Calculated properties

Q: What does optB88-vdW give for Zn2GeSiBiSb3 (space group #1)?
A: The average DOS within approximately ±0.2 eV of the Fermi level is 0.026 states/eV per atom.

Task: estimate the LDA result for Ce2TeH4 (space group #166).
Answer: average DOS within approximately ±0.2 eV of the Fermi level 2.269 states/eV per atom, spin polarization near EF 88.91 % and largest atomic spin magnetic moment 0.880 Bohr magnetons

Task: estimate the HSE06 result for In2Al3N3P2 (space group #160) (same cell size and shape as Ga2Al3N3P2).
Answer: average DOS within approximately ±0.2 eV of the Fermi level 0.069 states/eV per atom

Task: estimate the SCAN result for B20 PtAl.
Answer: average DOS within approximately ±0.2 eV of the Fermi level 0.185 states/eV per atom